First-principles data

1. otherwise Cl-covered Si(001) with a (2×1) reconstruction, reaction H* + H* → H2(g) (recombinative desorption) at the two atoms of one dimer (Ge-H and Ge-H), periodic surface cell, 2.36 nm²: transition-state theory on RPBE//r2SCAN+rVV10 (remark: r2SCAN+rVV10 missed its lab check on barriers) log10 of the rate coefficient for crossing the barrier, in s⁻¹, at 400 °C -1.3, log10 of the rate coefficient for crossing the barrier, in s⁻¹, at 600 °C 2.1, log10 of the rate coefficient for crossing the barrier, in s⁻¹, at 800 °C 4.3, log10 of the rate coefficient for crossing the barrier, in s⁻¹, at 1000 °C 5.8